Calculated properties

Compound  System  Functional  Remark  Standard Gibbs energy change at 25 °C [kJ/mol]
aqueous conversion of [SiF(OH)4]⁻ (trigonal bipyramidal, singlet) to [SiOF(OH)2]⁻ (tetrahedral, singlet)  balancing H2O in the liquid state  LC-ωPBE-D3(BJ)/SMD//B3LYP-D4 with no outer waters  not checked against measurements  4.6
the aqueous conversion of [Zn(C6H4O2)(H2O)4] (octahedral, singlet, ligand bound by 2 phenolic O) to [Zn(C6H4O2)(H2O)3] (trigonal bipyramidal, singlet, ligand bound by 2 phenolic O)  balanced by liquid water; ligand, in any protonation state: catecholate  PBE0-D3(BJ)/SMD//B3LYP-D4 with no outer waters  not checked against measurements  -8.6
aqueous conversion of [Y(C2O4)(H2O)7]⁺ (tricapped trigonal prismatic, singlet, ligand bound by 2 carboxyl O) to [Y(C2O4)(H2O)5]⁺ (capped trigonal prismatic, singlet, ligand bound by 2 carboxyl O)  balanced by liquid water; ligand, in any protonation state: oxalate  LC-ωPBE-D3(BJ)/SMD//B3LYP-D4 with no outer waters  not checked against measurements  -25.3
aqueous conversion of [Co(C5H7O2)(H2O)4]²⁺ (octahedral, quintet, ligand bound by 2 carbonyl O) to [Co(C5H7O2)(H2O)4]²⁺ (octahedral, singlet, ligand bound by 2 carbonyl O)  ligand, in any protonation state: acetylacetonate  r²SCAN-D4/SMD//B3LYP-D4 with no outer waters  not checked against measurements; a ligand is largely a radical, so the oxidation state is only formal  -36.1
aqueous conversion of [Zn(C7H6N2)(H2O)5]²⁺ (octahedral, singlet, ligand bound by 1 ring N, protonated at ring N) to [Zn(C7H6N2)(H2O)4]²⁺ (trigonal bipyramidal, singlet, ligand bound by 1 ring N, protonated at ring N)  balanced by liquid water; ligand, in any protonation state: benzimidazole  r²SCAN-D4/SMD//B3LYP-D4 with no outer waters  not checked against measurements  10.0
aqueous conversion of [Fe(CH3N5)2(OH)2(H2O)2]⁺ (distorted octahedral, sextet, ligand bound by 2 ring N, protonated at ring N ×2) to [Fe(CH2N5)(CH3N5)(OH)(H2O)3]⁺ (octahedral, sextet, ligand bound by 2 ring N, protonated at ring N)  balanced by liquid water; ligand, in any protonation state: 5-aminotetrazolate  ωB97M-V/SMD//B3LYP-D4 with no outer waters  not checked against measurements  -0.8
aqueous conversion of [Ta(C3H6NO3)(OH)4] (octahedral, singlet, ligand bound by 1 alcohol O and 1 carboxyl O, protonated at amine N) to [Ta(C3H5NO3)(OH)3(H2O)] (pentagonal bipyramidal, singlet, ligand bound by 1 alcohol O, 1 amine N and 1 carboxyl O)  balanced by liquid water; ligand, in any protonation state: L-serinate  r²SCAN-D4/SMD//B3LYP-D4 with no outer waters  not checked against measurements  15.5
aqueous conversion of [Fe(C5H7O2)(H2O)4]⁺ (octahedral, quintet, ligand bound by 2 carbonyl O) to [Fe(C5H7O2)(H2O)3]⁺ (trigonal bipyramidal, quintet, ligand bound by 2 carbonyl O)  balanced by liquid water; ligand, in any protonation state: acetylacetonate  r²SCAN-D4/SMD//B3LYP-D4 with no outer waters  not checked against measurements  16.4
the aqueous conversion of [Co(H2P2O7)(H2O)4] (octahedral, quartet, ligand bound by 2 phosphoryl O, protonated at phosphoryl O ×2) to [Co(H2P2O7)(H2O)5] (octahedral, quartet, ligand bound by 1 phosphoryl O, protonated at phosphoryl O ×2)  balanced by liquid water; ligand, in any protonation state: pyrophosphate  ωB97M-V/SMD//B3LYP-D4 with 12 explicit outer waters and a learned potential's vibrations  not checked against measurements; unsure by about 10 kJ/mol  1.0
aqueous conversion of [NiCl4(H2O)2]²⁻ (octahedral, triplet) to [NiCl4]²⁻ (tetrahedral, triplet)  balancing H2O in the liquid state  r²SCAN-D4/SMD//B3LYP-D4 with no outer waters  not checked against measurements; a species may have a lower form  -16.3
aqueous conversion of [Ru(C2H5O7P2)(OH)(H2O)3]⁻ (octahedral, doublet, ligand bound by 2 phosphoryl O, protonated at alcohol O and phosphoryl O) to [Ru(C2H4O7P2)(H2O)4]⁻ (octahedral, doublet, ligand bound by 2 phosphoryl O, protonated at alcohol O)  balanced by liquid water; ligand, in any protonation state: 1-hydroxyethane-1,1-diphosphonate  r²SCAN-D4/SMD//B3LYP-D4 with no outer waters  not checked against measurements  11.8
aqueous conversion of [Fe(NH3)2(OH)(H2O)2]⁺ (trigonal bipyramidal, quintet) to [Fe(NH3)2(OH)(H2O)]⁺ (tetrahedral, quintet)  balancing H2O in the liquid state  LC-ωPBE-D3(BJ)/SMD//B3LYP-D4 with no outer waters  not checked against measurements  -0.5
aqueous conversion of [Mg(NH2OH)(H2O)5]²⁺ (octahedral, singlet, ligand bound by 1 O on N, protonated at amine N) to [Mg(NH2OH)(H2O)5]²⁺ (octahedral, singlet, ligand bound by 1 amine N, protonated at O on N)  ligand, in any protonation state: hydroxylamine  LC-ωPBE-D3(BJ)/SMD//B3LYP-D4 with no outer waters  not checked against measurements  -3.0
the aqueous conversion of [NbO(O2)2(H2O)2]⁻ (roughly pentagonal bipyramidal, singlet, ligand bound by 4 O) to [Nb(O2)2(OH)2(H2O)]⁻ (pentagonal bipyramidal, singlet, ligand bound by 4 O)  balanced by liquid water; ligand, in any protonation state: peroxide  ωB97M-V/SMD//B3LYP-D4 with no outer waters  not checked against measurements  -7.8
the aqueous conversion of [Sb(C2H6O7P2)(OH)(H2O)] (seesaw, singlet, ligand bound by 2 phosphoryl O, protonated at alcohol O and phosphoryl O ×2) to [Sb(C2H6O7P2)(OH)(H2O)2] (square pyramidal, singlet, ligand bound by 2 phosphoryl O, protonated at alcohol O and phosphoryl O ×2)  balanced by liquid water; ligand, in any protonation state: 1-hydroxyethane-1,1-diphosphonate  PBE0-D3(BJ)/SMD//B3LYP-D4 with no outer waters  not checked against measurements  2.6
aqueous conversion of [YCl2(H2O)6]⁺ (dodecahedral, singlet) to [YCl2(H2O)5]⁺ (capped trigonal prismatic, singlet)  balancing H2O in the liquid state  PBE0-D3(BJ)/SMD//B3LYP-D4 with no outer waters  not checked against measurements  1.4
aqueous conversion of [Fe(NH3)4(H2O)2]²⁺ (octahedral, quintet) to [Fe(NH3)4(H2O)]²⁺ (trigonal bipyramidal, quintet)  balancing H2O in the liquid state  LC-ωPBE-D3(BJ)/SMD//B3LYP-D4 with no outer waters  not checked against measurements; a species may have a lower form  2.0
aqueous conversion of [TiO(C3H4O4)(H2O)4]²⁺ (distorted octahedral, singlet, ligand bound by 1 carboxyl O, protonated at carboxyl O ×2) to [Ti(C3H3O4)(OH)(H2O)3]²⁺ (octahedral, singlet, ligand bound by 2 carboxyl O, protonated at carboxyl O)  balanced by liquid water; ligand, in any protonation state: malonate  r²SCAN-D4/SMD//B3LYP-D4 with no outer waters  not checked against measurements  -1.8
aqueous conversion of [Zn(C2H4NO2)(H2O)4]⁺ (octahedral, singlet, ligand bound by 1 amine N and 1 carboxyl O) to [Zn(C2H4NO2)(H2O)3]⁺ (trigonal bipyramidal, singlet, ligand bound by 1 amine N and 1 carboxyl O)  balanced by liquid water; ligand, in any protonation state: glycinate  r²SCAN-D4/SMD//B3LYP-D4 with no outer waters  not checked against measurements  7.1
aqueous conversion of [MoO3(C2H3O2)(C2H4O2)]⁻ (distorted octahedral, singlet, ligand bound by 3 carboxyl O, protonated at carboxyl O) to [MoO2(C2H3O2)2(OH)]⁻ (octahedral, singlet, ligand bound by 3 carboxyl O)  balanced by liquid water; ligand, in any protonation state: acetate  LC-ωPBE-D3(BJ)/SMD//B3LYP-D4 with no outer waters  not checked against measurements  -3.3
aqueous conversion of [Ta(NH2O)(OH)4(H2O)] (distorted pentagonal bipyramidal, singlet, ligand bound by 1 O on N and 1 amine N) to [Ta(NH2OH)(OH)5] (octahedral, singlet, ligand bound by 1 amine N, protonated at O on N)  balanced by liquid water; ligand, in any protonation state: hydroxylamine  LC-ωPBE-D3(BJ)/SMD//B3LYP-D4 with no outer waters  not checked against measurements  12.9
aqueous conversion of [BiCl3(H2O)3] (octahedral, singlet) to [BiCl3(H2O)2] (square pyramidal, singlet)  balancing H2O in the liquid state  PBE0-D3(BJ)/SMD//B3LYP-D4 with no outer waters  not checked against measurements  -9.8
aqueous conversion of [NbOF(OH)4]²⁻ (octahedral, singlet) to [NbO2F(OH)2]²⁻ (trigonal bipyramidal, singlet)  balancing H2O in the liquid state  ωB97M-V/SMD//B3LYP-D4 with no outer waters  not checked against measurements  5.2
the aqueous conversion of [Si(C2HO4)(OH)3(H2O)] (trigonal bipyramidal, singlet, ligand bound by 1 carboxyl O, protonated at carboxyl O) to [Si(C2HO4)(OH)3] (tetrahedral, singlet, ligand bound by 1 carboxyl O, protonated at carboxyl O)  balanced by liquid water; ligand, in any protonation state: oxalate  LC-ωPBE-D3(BJ)/SMD//B3LYP-D4 with no outer waters  not checked against measurements  -22.9
the aqueous conversion of [Co(C3H4N2)(OH)(H2O)4]⁺ (octahedral, quartet, ligand bound by 1 ring N, protonated at ring N) to [Co(C3H4N2)(OH)(H2O)2]⁺ (tetrahedral, quartet, ligand bound by 1 ring N, protonated at ring N)  balanced by liquid water; ligand, in any protonation state: imidazole  r²SCAN-D4/SMD//B3LYP-D4 with no outer waters  not checked against measurements  0.8
aqueous conversion of [Ga(C6H6O7)(H2O)4]⁺ (octahedral, singlet, ligand bound by 1 alcohol O and 1 carboxyl O, protonated at carboxyl O ×2) to [Ga(C6H6O7)(H2O)3]⁺ (octahedral, singlet, ligand bound by 1 alcohol OH and 2 carboxyl O, protonated at carboxyl O and coordinated alcohol O)  balanced by liquid water; ligand, in any protonation state: citrate  ωB97M-V/SMD//B3LYP-D4 with no outer waters  not checked against measurements  -2.6
aqueous conversion of [MoO2(C2H4NO2)(C2H5NO2)(OH)] (distorted octahedral, singlet, ligand bound by 1 amine N and 2 carboxyl O, protonated at amine N) to [MoO2(C2H4NO2)2] (octahedral, singlet, ligand bound by 2 amine N and 2 carboxyl O)  balanced by liquid water; ligand, in any protonation state: glycinate  LC-ωPBE-D3(BJ)/SMD//B3LYP-D4 with no outer waters  not checked against measurements  8.3
aqueous conversion of [InF5(H2O)]²⁻ (octahedral, singlet) to [InF5]²⁻ (trigonal bipyramidal, singlet)  balancing H2O in the liquid state  r²SCAN-D4/SMD//B3LYP-D4 with no outer waters  not checked against measurements  7.9
the aqueous conversion of [Co(C2H3N3)(H2O)5]³⁺ (octahedral, singlet, ligand bound by 1 ring N, protonated at ring N) to [Co(C2H4N3)(OH)(H2O)4]³⁺ (octahedral, quintet, ligand bound by 1 ring N, protonated at ring N ×2)  balanced by liquid water; ligand, in any protonation state: 1,2,4-triazole  ωB97M-V/SMD//B3LYP-D4 with no outer waters  not checked against measurements  53.0
the aqueous conversion of [Bi(NH3)2(OH)(H2O)3]²⁺ (roughly octahedral, singlet) to [Bi(NH3)2(OH)(H2O)2]²⁺ (square pyramidal, singlet)  balanced by liquid water  r²SCAN-D4/SMD//B3LYP-D4 with no outer waters  not checked against measurements  -1.6
the aqueous conversion of [Ru(C2H7NO)(H2O)4]³⁺ (octahedral, doublet, ligand bound by 1 alcohol OH and 1 amine N, protonated at coordinated alcohol O) to [Ru(C2H7NO)(H2O)5]³⁺ (octahedral, doublet, ligand bound by 1 amine N, protonated at alcohol O)  balanced by liquid water; ligand, in any protonation state: ethanolamine  LC-ωPBE-D3(BJ)/SMD//B3LYP-D4 with no outer waters  not checked against measurements  18.1
aqueous conversion of [Cu(CN)(H2O)4]⁺ (square pyramidal, doublet, ligand bound by 1 C) to [Cu(CN)(H2O)3]⁺ (square planar, doublet, ligand bound by 1 C)  balanced by liquid water; ligand, in any protonation state: cyanide  r²SCAN-D4/SMD//B3LYP-D4 with no outer waters  not checked against measurements  17.5